DFT results

PBE0-D3(BJ) gives gaseous GeMe3(OtBu) a permanent dipole moment of 1.26 D, a HOMO energy level of -7.15 eV, a theoretical E_LUMO − E_HOMO of 6.85 eV, an E_ZPVE of 619.5 kJ mol⁻¹, a standard molar entropy S°_m(298 K) of 490 J/(mol K) and a harmonic vibrational frequency of the most intense IR band of 838 cm^-1.
PBEsol + Boltzmann transport with a constant mean free path gives ZrCu4Ag [F-43m] (structure optimized with r2SCAN) (remark: not checked against measurements) a three-axis average of the transverse orbital MR at a field-mean free path product of 100 T nm of 0.83 %, a three-axis average of the transverse orbital MR at a field-mean free path product of 1000 T nm of 30 %, a relative resistivity change from orbital motion in a longitudinal magnetic field, averaged over three axes at Bℓ = 100 T nm of 0.47 % and a relative resistivity change from orbital motion in a longitudinal magnetic field, averaged over three axes at Bℓ = 1000 T nm of 10 %.